Simulation summary

At the r2SCAN+rVV10 level, Tl<sub>2</sub>PuS<sub>3</sub> (P2<sub>1</sub>/m) shows a net magnetic moment μ of 0.00 μB per atom.
According to r2SCAN meta-GGA, Sc<sub>2</sub>BiSe (R-3m) has an interband contribution to ε<sub>2</sub> at 0.5 eV of 16, an interband contribution to ε<sub>2</sub> at 0.75 eV of 9.8, an interband contribution to ε<sub>2</sub> at 1 eV of 19, an interband contribution to ε<sub>2</sub> at 1.25 eV of 14, an interband contribution to ε<sub>2</sub> at 1.5 eV of 12 and an interband contribution to ε<sub>2</sub> at 2 eV of 11.
According to r2SCAN+rVV10, C12H2Cl2N8O14 (P21/c) has a magnitude of the Cl quadrupole coupling constant of 77.4 MHz and a highest ν<sub>NQR</sub>(Cl) of 39.0 MHz.
According to HSE06 hybrid DFT, GaCr3TiSe8 (R3m) has a calculated E<sub>gap</sub> of 1.14 eV.
According to r2SCAN meta-GGA, MgIn<sub>9</sub>Bi<sub>2</sub> (P4/mmm) has an In 5s electron count per atom (filled states) of 1.4, a DOS-weighted average of E − E<sub>F</sub> over occupied In 5s states of -4.65 eV, an In 5p electron count per atom (filled states) of 1.8, a DOS-weighted average of E − E<sub>F</sub> over occupied In 5p states of -3.48 eV, a Bi 6s electron count per atom (filled states) of 1.8 and a DOS-weighted average of E − E<sub>F</sub> over occupied Bi 6s states of -10.65 eV.
According to r2SCAN meta-GGA, SrGe<sub>4</sub>O<sub>9</sub> (P321) has a Pugh ratio (K/G) of 2.28, a longitudinal wave speed c<sub>L</sub> of 5.69 km/s, a transverse sound velocity of 2.99 km/s, an average elastic wave velocity v<sub>m</sub> of 3.35 km/s, a θ<sub>D</sub> of 427 K and a minimum lattice thermal conductivity of 1.2 W m⁻¹ K⁻¹.
At the r2SCAN meta-GGA level, AcP<sub>3</sub>N<sub>6</sub> (Ibam) shows a V/N of 14.5 Å³/atom.
According to r2SCAN meta-GGA, CeAu4Si2 (Cmmm) has a volume dependence of the magnetic moment, ∂ln m/∂ln V of 0.58 and a bulk modulus of 115 GPa.
At the r2SCAN meta-GGA level, KGaH4 (Pnma) shows an electron DOS effective mass of 2.5 m₀, an electron effective density of states (Nc) at 300 K of 1e+20 cm^-3, a gap to the next-higher conduction band of 0.00 eV, a m<sub>h</sub> of 1.8 m₀, a m*<sub>DOS</sub>,h of 4.3 m₀ and an effective valence band density of states (300 K) of 2.2e+20 cm^-3.
According to r2SCAN meta-GGA, Au2In2Bi (Cmc21) has a Bi-site V<sub>zz</sub> of 16.9 ×10²¹ V/m², a bismuth electric field gradient (EFG) asymmetry parameter of 0.54, a magnitude of the Bi quadrupole coupling constant of 173 MHz and a highest ν<sub>NQR</sub>(Bi) of 28.1 MHz.
According to r2SCAN shifted to the HSE06 gap, Na5Al(PO4)2F2 (P-3) has a photon energy hν at the 1 per micron onset of direct absorption of 7.88 eV, a calculated energy difference ΔE (absorption onset minus band gap) of 1.20 eV, a photon energy hν at the 10 per micron onset of direct absorption of 8.51 eV, a direct-transition absorption coefficient α(589 nm) of 0.00 per μm and a theoretical maximum power conversion efficiency of a 0.5 μm thick solar cell from direct absorption of 0.0 %.
At the r2SCAN meta-GGA level, MgHf<sub>3</sub>Pd<sub>4</sub> (P4/mmm) shows an interband contribution to ε<sub>2</sub> at 3 eV of 7.2 and an interband contribution to ε<sub>2</sub> at 5 eV of 10.